KICl2 (P63/mmc) by DFT (r2SCAN) => static dielectric constant 5
triclinic Ca2Bi2O7 (P-1, No. 2) by DFT (r2SCAN) => static dielectric constant 13
tetragonal Cd2SnSiN4 (I-4, No. 82), with the lattice vectors of Zn2SnSiN4 by DFT (PBEsol) => static dielectric constant 10
monoclinic Rb2WO2F4 (C2/m, No. 12) by DFT (r2SCAN) => static dielectric constant 10
Zn5Se3STe (Cm), +2% biaxial strain in the (001) plane, other dimensions held by DFT (PBEsol) (remark: doubtful) => static dielectric constant 11
orthorhombic barium disilicide, -1% uniaxial deformation along [010] by DFT (r2SCAN) (remark: doubtful) => static dielectric constant 17
BaIn2SnO6 (R3) by DFT (PBEsol) (remark: doubtful) => static dielectric constant 14
MgAl2Se2S2 (P2) by r²SCAN+D3(BJ)-ATM => static dielectric constant 7
zinc-blende aluminum arsenide (F-43m, No. 216) by r²SCAN+D4 => static dielectric constant 10 [measured: static permittivity 10.06 (300 K)]
tetragonal gallium niobate (I-4, No. 82) by DFT (PBEsol) => static dielectric constant 4
tetragonal BeMgSe2 (P-4m2, No. 115) by DFT (PBEsol) => static dielectric constant 8
argyrodite Li6PO5Br, with the lattice vectors of Li6PO5Cl by SOGGA => static dielectric constant 10
Rb2SCl6 (Fm-3m) by DFT-LDA => static dielectric constant 8
orthorhombic HgZn4S4Se (Imm2, No. 44) by DFT (PBEsol) (remark: doubtful) => static dielectric constant 12
tetragonal aluminum niobate (I-4m2, No. 119), input structure: Imm2 by DFT (r2SCAN) => static dielectric constant 22 [measured: AlNbO4 (C2/m): static permittivity 12 (ceramic, microwave frequency)]
triclinic InGa3S4Te2 (P1, No. 1) by DFT (r2SCAN) => static dielectric constant 11
cubic gallium(III) oxide (Ia-3, No. 206), at a pressure of 6 GPa by DFT (r2SCAN) => static dielectric constant 12 [measured: Ga2O3 (C2/m) at ambient pressure: static permittivity 10 (approximate)]
Cd2TiSe2S2 (Fmm2) by DFT (PBEsol) => static dielectric constant 13
GaAlP2 (C2/m), at 1 GPa by DFT (PBEsol) (remark: doubtful) => static dielectric constant 13
rhombohedral Sc2BiAsO6 (R3m, No. 160) by DFT (PBEsol) => static dielectric constant 14
rhombohedral NaLi4NBr2 (R-3m, No. 166) by DFT (r2SCAN) => static dielectric constant 9
monoclinic lanthanum disilicate (C2/m, No. 12), with the lattice vectors of La2Ti2O7 by r²SCAN+D3(BJ)-ATM => static dielectric constant 16
tetragonal Li2SrSnSe4 (I-42m, No. 121) by DFT (PBEsol) => static dielectric constant 12
InAl4Sb5 (I-4m2), -2.4% biaxial strain in the (001) plane by DFT (PBEsol) (remark: doubtful) => static dielectric constant 14